- O in place of one Al atom in the top plane of the Al/Ir-terminated IrAl(110) surface, O relaxes off the site: RPBE on rescaled rev-vdW-DF2 geometries (remark: the same calculation in rev-vdW-DF2 missed its lab check on pure metals; reference state: a whole plane shifted sideways, so it may depend on the slab's size) segregation energy relative to the equivalent site 4.4 Å below the surface (negative if this site is favored) -2.44 eV
- native tungsten oxide, modeled as amorphous WO$_3$ with 4.1 OH groups per nm², relative to amorphous SiO$_2$ with 4.1 OH groups per nm², initial uptake of dimethylbis(methylcyclopentadienyl)hafnium with no inhibitor, p$_{precursor}$ = 10 Pa: transition-state theory on rev-vdW-DF2//r²SCAN+rVV10 (no better than guessing on published processes) (remark: this method missed its lab check on sticking probabilities; first steps on ideal surfaces, not a film's selectivity; one patch of a glass that a learned potential made; the slab has a lower form; this approach missed its lab check on selectivity) base-10 logarithm of the oxidized-W-to-SiO$_2$ uptake rate ratio at 150 °C 1.3, base-10 logarithm of the oxidized-W-to-SiO$_2$ uptake rate ratio at 250 °C 1.8, base-10 logarithm of the oxidized-W-to-SiO$_2$ uptake rate ratio at 350 °C 1.7
- rock-salt MgO with 1 Be for Mg in 16 formula units, (111) film at -1% biaxial strain, space group Cm, pseudocubic axes a ≤ b ≤ c: DFT-PBEsol (remark: the same calculation in r2SCAN+rVV10 missed its lab check; r2SCAN+rVV10 missed a lab check of how strain shifts anatase's soft mode) soft-mode frequency ω$_s$ in the a direction 383 1/cm, frequency of the soft mode polarized along b 383 1/cm, polar soft-mode frequency ω$_{SM}$ along c 357 1/cm, relative contribution of the soft mode to the lattice dielectric constant along a 0.11, proportion of the ionic dielectric response along b arising from the soft phonon 0.11, soft-mode share of the c-axis lattice permittivity 0.12
- splitting of the silicon–hydrogen bond of Si(GeH$_3$)(OH)$_2$–H (a cluster mimicking SiGe) by HF dissolved in water, extra explicit waters: 3, etchant: 1 M, mechanism: associative: ωB97M-V/SMD//B3LYP-D4 (remark: this method missed its lab check; the change with temperature is unreliable) Gibbs free energy barrier at 80 °C (largest rise from the reactants or any preceding minimum) 79.0 kJ mol⁻¹, log10 of the Eyring rate constant per bond (s⁻¹) at 80 °C and 1 M etchant 1.2
- Ti_4 cluster on α-cristobalite SiO$_2$(101) with 4.9 single silanols per nm², not reacted with the substrate: rev-vdW-DF2 (remark: the same calculation in r2SCAN+rVV10 missed its lab check; may include a change of the surface itself; rests on an intact structure that is metastable against reacting with the surface; the flat form isn't level) energy of the heaped or upright form less the flat-lying form -0.53 eV
- h-BN monolayer, free-standing, with a 21.8° tilt grain boundary of 5- and 7-membered rings with like-atom B-B bonds, and one Ni atom, at the transition state for crossing the sheet: r²SCAN+rVV10 energy penalty for distorting the sheet 3.97 eV
- the reaction Ta(CH3)3Cl* → Ta(CH3)3* + Cl* on Al-terminated Al3Ta(110): optB88-vdW//rev-vdW-DF2 (remark: this method puts whole depositions too far uphill) energy of reaction with all species adsorbed separately 0.30 eV
- reaction Ru(tmm)(CO)3* + O* → Ru(CH2C(CH)CH2)(CO)3* + OH* on Ru(10-15), tmm: trimethylenemethane: harmonic transition-state theory on RPBE//rev-vdW-DF2 (remark: a lower path, on which other bonds change too, may exist; only an estimate, as no saddle converged) log₁₀(k$_1$/s⁻¹), forward step, per site with θ = 1 for each adsorbed reactant, T = 200 °C -6.3, log₁₀(k$_1$/s⁻¹), forward step, per site with θ = 1 for each adsorbed reactant, T = 300 °C -2.9, log₁₀(k$_1$/s⁻¹), forward step, per site with θ = 1 for each adsorbed reactant, T = 400 °C -0.5, log10 of the reverse rate coefficient in s⁻¹ per surface site at 300 °C, for unit coverages of the reacting species -6.9
- the aqueous half-reaction [Co(C6H5O7)(H2O)3] + e⁻ ⇌ [Co(C6H5O7)(H2O)3]⁻, ligand, in any protonation state: citrate: LC-ωPBE-D3(BJ)/SMD//B3LYP-D4 with no outer waters and a literature proton hydration energy (remark: the same calculation in ωB97M-V/SMD missed its lab check; the method's mean absolute error on like measurements is 0.44 V) standard reduction potential vs. SHE 1.24 V
- normal spinel Al$_2$MgO$_4$, Co$_\text{Al}$: DFT-r2SCAN (remark: this charge state isn't settled) r$_{min}$(Co–O), charge state q = +1 1.89 Å, Co displacement from the ideal lattice site, charge state +1 0.00 Å, r$_{min}$(Co–O), charge state q = 0 1.94 Å, Co displacement from the ideal lattice site, charge state 0 0.00 Å, r$_{min}$(Co–O), charge state q = -1 2.06 Å, Co displacement from the ideal lattice site, charge state -1 0.00 Å
- the aqueous cleavage of the Si-O bond of Si(OH)2-O in the ring Si(OH)2O(SiH2O)2 (a cluster model of strained SiO2) by HF, 3 further explicit waters, etchant at 1 mol/L, associative path: ωB97M-V/C-PCM//B3LYP-D4 (remark: this method missed its lab check) Gibbs free energy barrier at 25 °C (largest rise from the reactants or any preceding minimum) 62.8 kJ mol⁻¹, log10 of the Eyring rate constant per bond (s⁻¹) at 25 °C and 1 M etchant 1.8
- amorphous In-Ga-Zn-O (In:Ga:Zn = 1:4:1), Ga atom (neighbours O at 1.86, 1.88 and 1.89 Å; nearest metal Zn at 2.90 Å; 4.66 Å from the defect) with the most spin in its sphere at an O vacancy holding one H (charge 0; as H on metal; the missing O was bonded to 1 In and 3 Ga; nearest metals Ga at 1.8 Å, Ga at 2.0 Å, Ga at 2.4 Å, In at 2.5 Å and Ga at 3.3 Å): HSE06 on r²SCAN geometries (remark: a learned potential made the glass; this form is never the stable one in HSE06) spin-up minus spin-down s-electron count in the atomic PAW sphere 0.127 electrons, p spin population ρ$_p$ inside the atom's PAW sphere 0.118 electrons, d contribution to the atomic spin moment inside the PAW sphere 0.008 electrons
- a single Au adatom on bare AlN(10-10): r²SCAN+rVV10 d$_{TS}$(ad–Al), shortest, lowest-barrier hop 2.64 Å, height above the topmost atom of the clean surface at the saddle point of the lowest-barrier hop 1.70 Å, Bader charge at the saddle point for the most favorable hop -0.50 e, magnitude of the Hirshfeld atomic spin population N↑ − N↓ of the adatom at the easiest hop's saddle point 0.39 Bohr magnetons
- the gas-phase dissociative ionization e⁻ + GeF3(NH2) → GeF3⁺ + NH2 + 2 e⁻: CCSD(T)//ωB97X-D3(BJ) (remark: not checked against measurements) thermochemical onset at 0 K 14.02 eV
- cubic Laves phase LaAl$_2$ in Fd-3m: LAK (remark: not checked against measurements) ρλ at constant λ 16.8 ×10⁻¹⁶ Ω m²
- wurtzite AlN co-doped with Mg (8.33% of cation sites) and Zr (8.33% of cation sites), (0001) film, ε$_{xx}$ = ε$_{yy}$ = +2%, single SQS cell (Al$_{40}$Mg$_4$Zr$_4$N$_{48}$), single ferroelectric domain: DFT-PBEsol (remark: not checked against measurements) piezoelectric modulus e$_{33}$ 2.60 C/m², piezoelectric modulus e$_{31}$ -0.61 C/m², piezoelectric modulus e$_{15}$ -0.21 C/m², piezoelectric modulus e$_{31}$,f of a laterally clamped film -1.94 C/m²
- bare anatase TiO$_2$(101) after chlorine-for-oxygen substitution (5.2 O nm⁻² replaced, Cl:O exchange ratio 2:1), reaction O(surface) + Cl2(g) → 2 Cl(surface) + 1/2 O2(g), simulation cell with a 1.16 nm² cross-section parallel to the surface: r²SCAN+rVV10 (remark: not checked against measurements) integral reaction energy at this coverage, averaged from zero coverage -0.17 eV
- gas-phase reaction SiH3OCH(CH3)2 → SiH2OCH(CH3)2 + H: a collision-limit estimate on ωB97M-V//PBE0-D3(BJ) with Lindemann falloff (remark: not checked against measurements) log10 of the upper limit to the rate constant in s⁻¹ at 300 °C in 100 Pa of N$_2$ -18.5
- zinc-blende AlSb, C$_\text{Sb}$: r²SCAN+rVV10 with HSE06 band edges + a hydrogenic model with r²SCAN's band mass (remark: spin-orbit coupling matters here, and is left out; this method missed its lab check) trap level E$_t$ − E$_v$ (0/−1) 0.06 eV, trap depth E$_c$ − E$_t$ (0/−1) 1.70 eV
- 16-formula-unit anatase TiO$_2$ cell containing 1 Ca_Ti and 1 oxygen vacancy (V_O), zero-stress geometry in Pm, lowest-energy atomic arrangement found, directions of the perfect anatase cell, taking a ≤ b: r²SCAN+rVV10 (remark: not checked against measurements; functionals give different space groups; includes local shifts around the defects) average polar shift of Ti in the a direction 0.000 Å, mean polar off-centring of titanium along the b axis 0.009 Å, average polar shift of Ti in the c direction 0.004 Å
- loss of neutral Al(O$_2$CH)$_2$ on electron ionization of gaseous Al(O$_2$CH)$_3$ to leave a rearranged O$_2$CH⁺ cation and 2 free electrons: ωB97M-V//ωB97X-D3(BJ) (remark: not checked against measurements) thermochemical onset at 0 K 13.62 eV
- Cl–Si(100)(2×1) with one Si–Cl bond per dimer atom, surface Cl atom (bonded to Si, and to Al of the adsorbate; 0.1 Å below the adsorbate-free surface's top heavy atom) beside intact adsorbed AlCl3, areal coverage of 0.85 per square nanometer: r²SCAN ΔSCF on r²SCAN+rVV10 geometries (remark: its lab check passed, but had no case like this) Cl 2p3/2 core-level binding energy (CLBE, from the surface's pre-adsorption vacuum level, aligned to one measured peak) 205.15 eV
- amorphous In-Ga-O with In:Ga = 1:1, O atom (neighbours Ga at 1.84 Å (which has 4 O), In at 2.03 Å (5 O), In at 2.21 Å (6 O)), defect-free, quenched sample 2, rearranged to a lower-energy structure, broadened by 1 eV, energy axis aligned to the experimental ZnO peak: r²SCAN with half a core hole (remark: such values missed their lab check; a learned potential made the glass) E$_{onset}$ (O K-edge, σ = 0.25 Mb) 531.87 eV, O K-edge XAS intensity-weighted average energy (IWAE, 528–548 eV) 538.60 eV, energy of the 1st of 3 peaks in the oxygen K-edge X-ray absorption spectrum 536.2 eV, position of the 2nd of 3 oxygen K-edge absorption peaks 538.7 eV, energy of the 3rd of 3 peaks in the O K-edge XAS spectrum 544.4 eV
- β-Si$_3$N$_4$(0001) terminated with 6.0 NH$_2$/nm² and 6.0 NH/nm², etch step (*N)2SiF2 + H2(g) → (*N)SiHF2 + *NH (H2 breaking the Si-N back bond; once the site has reacted with 1 HF; the site also has a dative bond to *NH2), simulation cell with a 1.50 nm² cross-section parallel to the surface: RPBE//r²SCAN+rVV10 (remark: r2SCAN+rVV10 missed its lab check on barriers) reaction barrier with respect to the adsorbed reactant 1.88 eV, apparent activation barrier relative to the separated reactants 1.88 eV